Computed values

compound & functional & remark & activation barrier with respect to the separately adsorbed reactants [eV] \\
\hline
the reaction TiCpCl3* + Al* → TiCpCl2* + AlCl* on Al-terminated Al3Ti(110) & r²SCAN+rVV10//rev-vdW-DF2 & the same calculation in rev-vdW-DF2 missed its lab check; may include the slab's own magnetism; a lower path, on which other bonds change too, may exist; a lower minimum lies just before the saddle & 0.56 \\
reaction NH3* + Br* → NH2* + HBr* on Al-terminated γ-TiAl(110) & RPBE//rev-vdW-DF2 & a lower minimum lies just before the saddle & 1.55 \\